* one Ir adatom on Ir(111) with substitutional Mg at x = 0.25 in the first atomic layer: r2SCAN+rVV10 (remark: the added element's arrangement is assumed) distance to the nearest Ir atom (at its lowest site) 2.45 Å, height above the clean surface's outermost atom (at its lowest site) 1.41 Å, Bader charge (at its lowest site) -0.30 e, magnitude of its Hirshfeld spin moment (at its lowest site) 0.72 μB